* monoclinic HfO2 in P21/c, Ta on Hf's site next to interstitial N, charge 0, on the O site with 3 Hf at 2.04 to 2.14 Å: DFT-r2SCAN atoms-in-molecules (AIM) charge of one oxygen atom 3.7 Å from the defect's center -1.28 e, atoms-in-molecules (AIM) charge of one oxygen atom 5.7 Å from the defect's center -1.28 e
* amorphous InGaZnO$_4$ with a surface OH density of 6.9 nm⁻², reaction O-H* + SnCl4 → O-SnCl3* + HCl (first ligand exchange), A$_{cell}$ = 1.16 nm²: RPBE//r2SCAN+rVV10 (remark: not checked against measurements; one patch of a glass that a learned potential made) ΔE$_{ads}$ of the pre-reaction complex (negative when bound) -0.15 eV
* clean RuAl(110), N atom (bonded to 2 C and Zr, and to Al of the surface) of intact adsorbed ZrCp(NMe2)3, 1.00 nm⁻² coverage: PBEsol ΔSCF on r2SCAN+rVV10 geometries (remark: not checked against measurements) core-level N 1s binding-energy shift (relative to N bonded to 2 C and Zr in gaseous ZrCp(NMe2)3, a mean over 3 such atoms, after adding the adsorbate-free surface's work function) 0.37 eV
* bare TiN(100), Co atom (in C11H10Co2O5; bonded to 5 C and Co, and to Ti of the surface) of the adsorbed product of the step CCTBA → CO* + C11H10Co2O5* (CCTBA dissociates at its Co-C bond), coverage 0.86 per nm²: r2SCAN ΔSCF on r2SCAN+rVV10 geometries (remark: its lab check passed, but had no case like this; its calibration, in a metal, may not carry over; the product may have lower forms; less sure for a transition metal in a compound) binding energy of the Co 2p3/2 photoemission line (zero at the Fermi level, calibrated using one measured line) 780.10 eV
* interstitial N at the coincidence interface of Al3Sc(111) with N-terminated wurtzite AlN(000-1), interfacial solute density of one atom per 1.16 nm², 4:13 surface cells in coincidence at 13.9°, AlN side strained by 3.2% and 3.2%: DFT-PBEsol (remark: the same calculation in r2SCAN missed its lab check; an idealized interface, with no sites tried inside the AlN; the fracture surfaces are metastable; the conductor would break within itself first) effect of solute on work of separation, per solute atom, Rice-Wang (positive = cohesion-enhancing, negative = embrittling), Al$_3$Sc-side fracture surface carrying the solute 0.18 eV
* insertion channel of the gas-phase GeH$_2$ + SiF$_4$ reaction leading to GeH$_2$FSiF$_3$: PW6B95-D3(BJ)//ωB97X-D3(BJ) (remark: the same calculation in ωB97M-V missed its lab check on activation energies) ΔH‡(298 K) relative to separated reactants on the singlet surface 34.0 kJ/mol
* amorphous oxide of In and Ga in the atomic ratio 1:5, Ga atom (bonded to 5 O; 2.77 Å from the defect) at interstitial H (charge +1; as a hydroxyl; nearest metals Ga at 2.5 Å, Ga at 2.6 Å, In at 2.8 Å, Ga at 2.8 Å and In at 2.9 Å): DFT-r2SCAN (remark: not checked against measurements; a learned potential made the glass; without the cell's charged background, about 0.2 eV higher per unit of positive charge; with the core hole its sign may differ) Ga 1s XPS binding energy shift (initial-state approximation) referenced to the mean of all Ga sites in the defect-free film -0.35 eV, Ga 1s binding energy shift without final-state effects, relative to the same atom in the absence of the defect 0.08 eV
* GaAlAs2 (P-4m2) with Te on 6.25% of the As sites (1.4×10²¹ cm⁻³), ordered alloy, periodic array of neutral dopants, at the undoped r2SCAN lattice: DFT-r2SCAN (remark: not checked against measurements; rough, as the carriers share unlike valleys) mean stress-free linear lattice strain 0.628 %, relative change in lattice parameter c on relaxing the cell 0.740 %, lattice strain perpendicular to the c axis upon cell relaxation 0.572 %, (Δa/a)/N$_{dopant}$ 4.59 Å³, calculated strain-induced band-gap shift (dopant lattice strain only) -0.063 eV
* Mo (molybdenum) in Im-3m, No. 229, (100) cleavage through a layer of substitutional Pt on Mo sites, 1 Pt per 4 primitive in-plane unit cells (planar density 2.52 × 10¹⁴ cm⁻²), electrically neutral cell, fracture plane between layers initially 1.58 Å apart: r2SCAN+rVV10 on r2SCAN geometries (remark: the same calculation in r2SCAN missed its lab check; r2SCAN probably overstates the clean faces' magnetism) change in relaxed ideal work of fracture per Pt atom (energy at the new surface minus that in the bulk, negative if embrittling) -2.21 eV, relative change in relaxed cleavage energy compared with the pristine crystal -11.9 %
* amorphous oxide of In and Zn in the atomic ratio 5:1, O atom (bonded to 2 In and 2 Zn; to 3 In and 1 Zn without the defect; 2.73 Å from the defect) at interstitial H (charge -1; as H on metal; nearest metals In at 1.9 Å, In at 1.9 Å, In at 2.3 Å, In at 3.0 Å and Zn at 3.6 Å): DFT-r2SCAN (remark: not checked against measurements; a learned potential made the glass; usually not the lowest form at this charge; without the cell's charged background, about 0.2 eV higher per unit of positive charge; with the core hole its sign may differ) O 1s XPS binding energy shift (initial-state approximation) referenced to the mean of all O sites in the defect-free film -0.45 eV, O 1s binding energy shift without final-state effects, relative to the same atom in the absence of the defect -0.27 eV
* Ta (elemental tantalum) in Im-3m, No. 229, scandium replacing tantalum at the 71-degree mixed (1/2)⟨111⟩ dislocation, 1/2⟨111⟩(110) slip system, dislocation line along ⟨111⟩, one defect every 8.5 Å along the dislocation: DFT-PBEsol (remark: the same calculation in r2SCAN missed its lab check) defect–dislocation binding energy, positive for attraction 0.59 eV
* aqueous cleavage of the Si-N bond of Si(SiH3)(NH2)2-NHSiH3 (a cluster model of silicon-rich nitride) by water (helped by H3PO4), 3 additional explicit H₂O, etchant at 1 mol L⁻¹, associative reaction path: ωB97M-V/C-PCM//B3LYP-D4 (remark: this method missed its lab check; probably overstates the barrier, as another protonated group would leave first; another of the molecules may react from a side branch more easily; ωB97M-V's Si-N barriers are far below those from measured etch rates) overall free-energy barrier ΔG‡ (25 °C, largest climb from the reactants or any earlier minimum) 51.0 kJ/mol, decadic logarithm of the Eyring–Polanyi rate per bond in s⁻¹ at 25 °C with etchant at 1 mol dm⁻³ 3.9
* Cu(111) surface reaction Cp + O → cyclo[CCHCHCHCH] + OH (all species adsorbed): harmonic transition-state theory on rev-vdW-DF2 (remark: this method missed its lab check on barriers) log10(k$_f$/s⁻¹) at 200 °C, per site at unit coverages 2.2, log10(k$_f$/s⁻¹) at 300 °C, per site at unit coverages 4.1, log10(k$_f$/s⁻¹) at 400 °C, per site at unit coverages 5.4, log10 of the reverse reaction rate per site in s⁻¹ at unit coverages and 300 °C 9.0
* amorphous SiO$_2$ with 4.1 OH/nm², band of the wag of CH2 bonded to two C (one mode per cell) at the reacting site after the step O-H* + O-Si(nPr)Cl2* → (O)2Si(nPr)Cl* + HCl (earlier: Si(nPr)Cl3 binds at O-H and loses Cl as HCl), 1.5 nm² per periodic cell: r2SCAN+rVV10 (remark: such values missed their lab check in r2SCAN+rVV10; one small patch, and a learned potential made the glass; the product may have lower forms) harmonic wavenumber 1367 1/cm
* amorphous In-Ga oxide (In:Ga = 1:2), metal atom (of those within 4 Å) whose 1s level changes most at an O vacancy (charge +2): LAK ΔSCF on r2SCAN geometries (remark: not checked against measurements; a learned potential made the glass; without the cell's charged background, about 0.2 eV higher per unit of positive charge; some sites include a lasting rearrangement of the glass) ΔE$_B$(Ga 2p) relative to the Ga average in the defect-free film (mean of 21 sites where the atom is Ga) 0.43 eV, lowest shift in Ga 2p core-electron binding energy (ΔCEBE) among 21 gallium sites, measured from the gallium mean in the defect-free film -0.43 eV, Ga 2p core-level shift (CLS) from the mean Ga 2p BE of the defect-free film, maximum across the 21 sites that are Ga 1.03 eV, avg. ΔBE(Ga 2p) (3 sites bonded to 3 O, vs. mean Ga BE of the defect-free film) 0.99 eV, avg. ΔBE(Ga 2p) (16 sites bonded to 4 O, vs. mean Ga BE of the defect-free film) 0.33 eV, ΔE$_B$(In 3d) relative to the In average in the defect-free film (mean of 16 sites where the atom is In) 0.24 eV
* Sb$_2$Te$_3$ (diantimony tritelluride), PKA on the Te sublattice, tetradymite structure, PKA bonded to 6 Sb, 140-atom supercell at 0 K, r2SCAN+rVV10 lattice constants, recoil direction [0.09 0.91 -1 -0.23], 41° off the nearest bond direction, impact parameter 0.9 Å to the Te atom 4.3 Å ahead, single trajectory at a PKA energy of 17.2 eV: r2SCAN molecular dynamics ΔE$_{pot}$ at 885.48 fs (relative to the pristine crystal) 7.66 eV, ΔE$_{pot}$ at 1320.48 fs (relative to the pristine crystal) 6.10 eV
* α-gallium mononitride, Cd$_{Ga}$-Ca$_{Ga}$ associate, charge -1, spin 1/2, about Cs symmetry, nucleus: Ga with 4 N at 1.90 to 1.96 Å, 3.55 Å from the atom with the most spin, mean of 2 alike: DFT-HSE06 ⁶⁹Ga quadrupole coupling constant -12.3 MHz, η$_Q$ 0.69, integrated spin magnetization in the atom's Voronoi volume -0.002 electrons, atomic p spin population ρ$_p$ (PAW sphere) -0.001 electrons
* splitting of Si$_3$H$_8$* into SiH$_3$SiH$_2$* and SiH$_3$* on the silicon-terminated (110) face of Mo$_3$Si already carrying 5.9 adsorbed iodine atoms per square nanometer, slab cell with a surface area of 1.35 nm²: r2SCAN+rVV10//rev-vdW-DF2 (remark: the same calculation in rev-vdW-DF2 missed its lab check on clean surfaces' barriers; it may split as it lands; the layer rearranges into a higher form than its reference, and a lower one may exist; no saddle, and the path may rise further) barrier along the proposed path, relative to the adsorbed reactant 1.68 eV
* zinc blende AlN with Sr on 8.33% of the cation sites and Zr on 8.33% of the cation sites, stress-free, one quasi-random Al40Sr4Zr4N48 cell: r2SCAN+rVV10 (remark: not checked against measurements) a-axis length 4.505 Å
* bare InP(110), reaction AsH2C(CH3)3(g) → AsH2* + C(CH3)3* (dissociative adsorption; AsH2 goes to the In atom and C(CH3)3 to the P atom) at two bonded surface atoms (bare In and bare P), in-plane supercell area 1.47 nm²: RPBE//r2SCAN+rVV10 (remark: not checked against measurements) adsorption energy of the reactant before it reacts (negative values mean binding) -0.11 eV, energy of reaction, from isolated reactants to product -0.04 eV
* Si₂Ge≡Si• centre near the HfO$_2$/SiO$_2$/Si$_{0.5}$Ge$_{0.5}$(001) interface, Si$_{0.5}$Ge$_{0.5}$ pseudomorphically strained to Si, 0.5 Å into the Si0.5Ge0.5 from interface 1, the upper (001) face of Si0.5Ge0.5 against SiO2, total charge 0, reaction: Si-H → bare Si + H in a nearby bond: HSE06 + transition-state theory with a kT/h prefactor (remark: one path at one site in one model; the products have a lower arrangement; this method missed its lab check) zero-point-corrected log10 of the reverse reaction rate in s⁻¹ at 125 °C 5.3, zero-point-corrected log10 of the reverse reaction rate in s⁻¹ at 400 °C 8.7
* single nitrogen adatom on a bare MgO(100) surface: r2SCAN+rVV10 shortest distance to an Mg atom at the transition state of the lowest-barrier hop 2.80 Å, transition-state height above the clean surface's topmost atom, for the lowest-barrier hop 2.37 Å, Bader charge at the transition state of the lowest-barrier hop -0.12 e, Hirshfeld spin moment (absolute value) of the diffusing adatom at the top of the lowest hopping barrier 2.75 Bohr magnetons
* TiSi$_2$ (titanium disilicide) in Fddd, No. 70, Al randomly substituted for Si, concentration 9% on the silicon sublattice, 6.2 per 100 sites overall, frozen ions, orientationally averaged: LDA + Kubo-Greenwood on PBEsol geometries residual electrical resistivity 16.5 μΩ cm, ρ$_{res}$/c (c = defect concentration) 2.7 μΩ cm per % of sites
* CoH(PF$_3$)$_4$* → CoH(PF$_3$)$_3$* + PF$_3$* over CoSi(100) terminated by Co and Si, H precoverage 10.2 nm⁻², slab cell with a surface area of 1.56 nm²: r2SCAN+rVV10//rev-vdW-DF2 (remark: the same calculation in rev-vdW-DF2 missed its lab check on clean surfaces' barriers; only an estimate, as no saddle converged; the slab's lower magnetic state isn't used; the clean surface's value is doubtful) transition-state energy relative to that on the clean surface, both referenced to the gas phase 1.88 eV